{"formula": "bare CoSi2(111), ending in a Si-Co-Si trilayer", "case": "surface Si atom (bonded to 3 Co and 3 Si, and to O of the adsorbate; 0.1 Å below the adsorbate-free surface's top heavy atom) beside reacted AlMe2(OiPr) (split into C4H10AlO (on Co and Si) and CH3 (on Si)), coverage 0.91 per nm²", "xc": "PBEsol ΔSCF on r2SCAN+rVV10 geometries", "remark": "its lab check passed, but had no case like this; other products may be lower", "core-level Si 2p3/2 binding energy (from the Fermi level, calibrated to one measured line) [eV]": 99.87, "core-level Si 2p3/2 binding-energy shift (relative to the substrate's own line) [eV]": 0.30}
{"formula": "gas-phase reaction YBr3 + NH3 → YBr2(NH2) + HBr", "xc": "PBE0-D3(BJ)", "remark": "not checked against measurements", "reaction enthalpy at 298 K [kJ/mol]": 112.0, "reaction entropy at 298 K and 1 bar [J/(mol K)]": 10}
{"formula": "amorphous In-Ga oxide (In:Ga = 1:5)", "case": "Ga atom (with a share of the trapped electrons; neighbours O at 1.92, 1.96, 2.03 and 2.18 Å; nearest metal Ga at 2.48 Å; 4.47 Å from the defect) at interstitial H (charge -1; as a hydroxyl; nearest metals Ga at 2.4 Å, Ga at 2.4 Å, In at 2.5 Å, In at 2.6 Å and Ga at 3.0 Å)", "xc": "DFT-r2SCAN", "remark": "not checked against measurements; a learned potential made the glass; metals trap two of the electrons, and in HSE06 such forms are almost never as stable as charge +1; without the cell's charged background, about 0.2 eV higher per unit of positive charge; with the core hole its sign may differ", "initial-state Ga 1s binding-energy shift (relative to its element's mean in the defect-free film) [eV]": 0.18, "initial-state Ga 1s binding-energy shift (relative to the same atom without the defect) [eV]": -0.29}
{"formula": "gas-phase reaction SiCl3OCH(CH2N(CH3)2)(CH3) → SiCl3OCH(CH2NCH3)(CH3) + CH3", "xc": "a collision-limit estimate on PBE0-D3(BJ) with Lindemann falloff", "remark": "not checked against measurements", "log10 of an upper bound on the rate constant in s⁻¹ (300 °C, in 100 Pa of N2)": -8.5}
{"formula": "oxygen vacancy in amorphous In–Zn–O (In:Zn = 2:1)", "case": "Fermi level at the conduction band minimum, against ½O2", "xc": "DFT-r2SCAN", "remark": "a learned potential made the glass; not checked against measurements; some of its traps are shallow in r2SCAN, and may ionise in a larger cell", "standard deviation over sites of the formation energy (charge 0) [eV]": 0.40}
{"formula": "Al-terminated θ-CuAl2(110) under a thin melt-quenched SiOCH layer", "case": "layer of 53 atoms per nm², mean of 2 samples, cut with its top layer 1.35 Å above the next (Al) layer, termination variant 1, 163 Å² surface cell", "xc": "DFT-r2SCAN", "remark": "a learned potential made the layer", "mean Al-C bond length between added atoms and the substrate [Å]": 2.01, "mean Al-H bond length between added atoms and the substrate [Å]": 1.71, "mean Al-O bond length between added atoms and the substrate [Å]": 1.83}
{"formula": "bare Mo(110) slab", "case": "C atom (in C6H16NSi; bonded to 3 H and C; one of 4 alike) of reacted SiH3(NiPr2) (split into C6H16NSi (on Mo) and H (on Mo)), coverage 0.89 per nm²", "xc": "RPBE ΔSCF on r2SCAN+rVV10 geometries", "remark": "its lab check passed, but had no case like this; other products may be lower; a charge-transfer final state, so the main line may lie higher", "core-level C 1s binding energy (from the Fermi level, calibrated to one measured line) [eV]": 284.70}
{"formula": "non-crystalline InGaZnO4", "case": "Ga atom (bonded to 4 O; to 5 O without the defect; 2.39 Å from the defect) at an O vacancy (charge +2; the missing O was bonded to 2 Ga and 1 Zn; nearest metals Ga at 2.3 Å, Zn at 2.4 Å, Ga at 2.4 Å, Ga at 3.1 Å and In at 3.5 Å)", "xc": "LAK on r2SCAN geometries", "remark": "such values missed their lab check; a learned potential made the glass; the sign means little, as η is near 1", "quadrupole coupling C_Q of ⁷¹Ga [MHz]": -7.9}
{"formula": "a Si dangling bond (backed by three C) near the interface of Al2O3 on 4H-SiC(0001)", "case": "0.9 Å into the 4H-SiC from interface 1, the Si face, (0001), of 4H-SiC against Al2O3", "xc": "DFT-HSE06", "remark": "one site in one model; this method missed its lab check", "isotropic Si-29 hyperfine coupling of the atom with the most spin (charge state 0) [MHz]": -520.1}
{"formula": "copper", "case": "manganese–vacancy pair (v_{Cu}–Mn_{Cu}), in the lowest form on its migration path", "xc": "DFT-r2SCAN", "remark": "a rival form or path lies close; the same calculation in PBEsol missed its lab check", "relaxation volume [Å³]": -0.4}
{"formula": "glassy SiO2", "case": "reaction Si-O + H2 → Si-H + H-O of one molecule with one Si-O bond, at one 1.62 Å bond picked as typical, with the attacked Si bonded to 4 O, and the leaving O to 2 Si at an angle of 139° to the bond", "xc": "rev-vdW-DF2 on r2SCAN+rVV10 geometries", "remark": "not checked against measurements; a learned potential made the glass", "energy of the molecule beside the bond before it reacts (relative to the free gas and the empty glass) [eV]": 0.01}
{"formula": "Si_Co antisite 0.1 Å below the Co/Si-terminated CoSi(100) surface", "xc": "BEEF-vdW on rescaled rev-vdW-DF2 geometries", "remark": "the same calculation in rev-vdW-DF2 missed its lab check on pure metals; the clean slab may be magnetic; run without spin, though it may be magnetic", "substitution energy (Si taken from solid Si, Co returned to ferromagnetic solid Co) [eV]": 0.58}
{"formula": "InAl7N8", "sg": "Cm", "case": "Ru on In's site, an ordered alloy", "xc": "r2SCAN with HSE06 band edges", "remark": "less sure for a partly filled d or f shell; an unsure finite-size correction; the host's gap may be too narrow", "transition level above valence band (+3/+2) [eV]": 0.32, "transition level below conduction band (+3/+2) [eV]": 4.21}
{"formula": "silicon carbide", "sg": "P63mc", "case": "Si vacancy in the core of the Si-core 90° partial of Shockley type on the basal plane, 4H polytype, Burgers vector 1/3⟨1-100⟩, line along ⟨11-20⟩, glide plane (0001), core structure: glide set, with the double-period reconstruction, one defect per 12.3 Å of line", "xc": "DFT-r2SCAN", "remark": "a neighbour fills the vacancy at the core or in the bulk", "distance of its best site from the core's centre (charge +1) [Å]": 0.7}
{"formula": "silicon carbodiimide nitride", "sg": "Aea2", "case": "substitutional phosphorus on the silicon site (P_{Si})", "xc": "G0W0 from r2SCAN + r2SCAN relaxation energies", "remark": "the host's gap may be too narrow; not converged with the cell's size; not checked against measurements", "transition level above valence band (+1/-1) [eV]": 4.44}
{"formula": "bare, unpassivated (-111) surface of the monoclinic polymorph of HfO2", "case": "surface O atom (bonded to 2 Hf, and to Si of the adsorbate; level with the adsorbate-free surface's top heavy atom) beside the adsorbed product of the step SiMe3Cl → SiMe3* + Cl*, coverage 0.76 per nm²", "xc": "PBEsol ΔSCF on r2SCAN+rVV10 geometries", "remark": "its lab check passed, but had no case like this; the product may have lower forms", "core-level O 1s binding energy (from the vacuum level of the adsorbate-free surface, calibrated to one measured line) [eV]": 536.16, "core-level O 1s binding-energy shift (relative to the substrate's own line) [eV]": 0.51}
{"formula": "bare Ir(111)", "case": "surface Ir atom (bonded to 9 Ir, and to C and Al of the adsorbate; 0.2 Å above the adsorbate-free surface's top heavy atom) beside intact adsorbed AlMeCl2, coverage 0.98 per nm²", "xc": "r2SCAN ΔSCF on r2SCAN+rVV10 geometries", "remark": "its lab check passed, but had no case like this", "core-level Ir 4f7/2 binding energy (from the Fermi level, calibrated to one measured line) [eV]": 60.56, "core-level Ir 4f7/2 binding-energy shift (relative to the substrate's own line) [eV]": -0.25, "initial-state part of the Ir 4f7/2 shift (relative to the substrate's own line) [eV]": -0.44, "final-state (screening) part of the Ir 4f7/2 shift (relative to the substrate's own line) [eV]": 0.19}
{"formula": "C14 SrMg2", "case": "r2SCAN structure", "xc": "LAK", "product ρλ of resistivity and mean free path (constant mean free path, along a) [×10⁻¹⁶ Ω m²]": 20.0, "product ρλ of resistivity and mean free path (constant mean free path, along c) [×10⁻¹⁶ Ω m²]": 22.4, "product ρλ of resistivity and mean free path (constant mean free path, from the conductivity's mean over directions) [×10⁻¹⁶ Ω m²]": 20.7}
{"formula": "Mn at the Mo/SiO2 coincidence phase boundary, (110) plane of Mo against the O-terminated (0001) plane of α-quartz SiO2", "case": "one solute atom per 1.19 nm², matched at 17:6 surface cells, rotated by 4.7°, SiO2 strained by -0.9% and -4.3%", "xc": "DFT-PBEsol", "remark": "not checked against measurements; an idealized interface, with no sites tried inside the SiO2; the partner has distorted", "segregation energy from a substitutional site in bulk Mo (negative if bound) (most stable site) [eV]": -0.63}
{"formula": "aqueous conversion of [As(C3H2O4)(OH)4]⁻ (trigonal bipyramidal, singlet, ligand bound by 1 carboxyl O) to [As(C3H3O4)(OH)5]⁻ (octahedral, singlet, ligand bound by 1 carboxyl O, protonated at carboxyl O)", "case": "balanced by liquid water; ligand, in any protonation state: malonate", "xc": "r2SCAN-D4/SMD//B3LYP-D4 with no outer waters", "remark": "not checked against measurements", "standard Gibbs energy change at 25 °C [kJ/mol]": 12.8}
{"formula": "gas-phase dissociative electron attachment e⁻ + P(iPr)Cl2 → P(iPr)Cl⁻ + Cl", "xc": "ωB97M-V//ωB97X-D3(BJ)", "remark": "not checked against measurements", "thermochemical threshold energy at 0 K [eV]": 2.27}
{"formula": "glassy AlN", "case": "reaction Al-N + HF → Al-F + H-N of one molecule with one Al-N bond, at one 2.04 Å bond picked for a low transition state, with the attacked Al bonded to 4 N, and the leaving N to 4 Al at angles of 87°, 114° and 116° to the bond", "xc": "r2SCAN+rVV10", "remark": "a learned potential made the glass; the molecule falls apart with no barrier", "zero-point correction to the reaction energy (from the free gas and the empty glass) [eV]": 0.13}
{"formula": "tetragonal perovskite lead titanate", "case": "substitutional chromium on the lead site (Cr_{Pb})", "xc": "r2SCAN with HSE06 band edges", "remark": "a further charge may be stable; this method missed its lab check", "highest stable charge [e]": 3, "lowest stable charge [e]": 0.00}
{"formula": "titanium trialuminide", "sg": "I4/mmm", "case": "D022 structure", "xc": "RPBE on rescaled r2SCAN geometries", "remark": "not checked against measurements", "bulk ballistic conductance per area at 300 K (along [010]) [×10¹⁵ S/m²]": 0.537}